DFT results

crystal	space group	system	theory	density of states within about 0.2 eV of the Fermi energy [states/eV per atom]
V3Al	Pm-3n	ε_biax = +1.5% in the (001) plane	MS2	1.562